1. beta-Si3N4 (space group P63/m), Ta on Si's site, charge +1, no free-carrier scattering, 1e20 defects/cm³: r2SCAN + T-matrix and Boltzmann transport (remark: this method missed its lab check on dopants that give free carriers; the defect's scattering is probably a little low; this method makes the pure crystal's conductivity far too high) κ$_{lat}$ perpendicular to c at 300 K 45.5 W/m·K, κ$_{ph}$(300 K) along c 88.2 W/m·K
2. gallium nitride, H substituting for N, uncharged, H shifted off its lattice site, akin to an interstitial next to a vacancy, mean over directions: PBEsol (partly with r2SCAN force constants) + T-matrix and Boltzmann transport (remark: the same calculation in r2SCAN missed its lab check; from a small supercell, whose images affect the defect strongly) lattice thermal conductivity (LTC) with 1 × 10^17 defects/cm^3 at T = 300 K 224 W/m·K, lattice thermal conductivity at 300 K for a defect concentration of 1 × 10¹⁸ cm⁻³ 217 W/m·K, lattice thermal conductivity (LTC) with 1 × 10^19 defects/cm^3 at T = 300 K 173 W/m·K, phonon thermal conductivity at 300 K and a defect density of 1 × 10²⁰ cm⁻³ 79.1 W/m·K
3. aluminum nitride, Mn substituting for Al, orientation-averaged, defect charge +2, spin moment 2 μ$_B$, concentration 1·10²⁰ cm⁻³, neglecting scattering by free electrons and holes: PBEsol (partly with r2SCAN force constants) + T-matrix and Boltzmann transport (remark: the same calculation in r2SCAN missed its lab check on dopants that give free carriers; leaves out scattering by the defect's spin or reorientation) lattice thermal conductivity κ$_L$ at 300 K in the mass-only approximation for defect scattering 211 W/m·K
4. 4H-silicon carbide, In substituting for C, hexagonal C position in the 4H lattice, charge q = +1, 2 unpaired e⁻, free-carrier scattering omitted, directional avg.: HSE06 (partly with r2SCAN force constants) + T-matrix and Boltzmann transport (remark: the same calculation in r2SCAN missed its lab check on dopants that give free carriers; the defect's scattering is probably a little low; leaves out scattering by the defect's spin or reorientation; rough, as it's largely extrapolated to long waves; from a small supercell, whose images affect the defect strongly) lattice thermal conductivity κ$_L$ (300 K, 1e21 defects/cm³) 38.5 W/m·K